Ni₇Co (No. 187) by r2SCAN -> cell volume per atom 11 A^3/atom
C₇H₈ClNO₂ (No. 14) by r2SCAN+rVV10 -> cell volume per atom 10 A^3/atom
Al₁₁V₉Ti₄ (No. 65) by r2SCAN -> cell volume per atom 15 A^3/atom
InSbF₆ (No. 12) by r2SCAN -> cell volume per atom 18 A^3/atom